## HF/H₃PO₄-induced Si–N scission in Si(CH₃)₂(NH₂)-NHSiH₃ (a cluster mimicking SiCN) in aqueous medium, reactants plus 3 explicit H2O, preformed etchant complex conc. 1 M, associative mechanism
ωB97M-V/C-PCM//B3LYP-D4 results
remark: this method missed its lab check; the change with temperature is unreliable; ωB97M-V's Si-N barriers are far below those from measured etch rates
lg(k/s⁻¹) per bond from Eyring theory at 80 °C and c(preassociated etchant) = 1 mol/L: 8.2
lg(k/s⁻¹) per bond from Eyring theory at 160 °C and c(preassociated etchant) = 1 mol/L: 7.6

## gas-phase abstraction TaH3Cp2 + Br → TaH2Cp2 + HBr
ωB97X-D3(BJ) results
Hirshfeld stockholder charge on the first product's tantalum atom: 0.26 e
r(Br–H) for the bond formed in the second product: 1.42 Å
Mayer bond order of the second product's new bromine–hydrogen bond: 0.99
net charge on Br in the second product from Hirshfeld population analysis: -0.10 e